{"compound": "CdPb2Se3", "space_group": "P-3m1", "system": "on the lattice of MgPb2Se3", "method": "PBEsol", "softest optical mode frequency at q = 0 (negative if unstable) [cm^-1]": 52.43}
{"compound": "tetragonal Pb₂TaO₄", "space_group": "I4/mmm", "system": "at 2 GPa", "method": "HSE06", "softest optical mode frequency at q = 0 (negative if unstable) [cm^-1]": -56.92}
{"compound": "trigonal Cd₄Zn₂Se₅Te", "space_group": "P3m1", "system": "at 1 GPa", "method": "PET-OMat-S (machine-learned potential)", "softest optical mode frequency at q = 0 (negative if unstable) [cm^-1]": 21.51}
{"compound": "rhombohedral Sr₄P₂HBr", "space_group": "R3̄m", "method": "r²SCAN", "softest optical mode frequency at q = 0 (negative if unstable) [cm^-1]": 41.15, "orientationally averaged electronic relative permittivity ε_r,∞": 5.184, "mean long-wavelength refractive index": 2.277}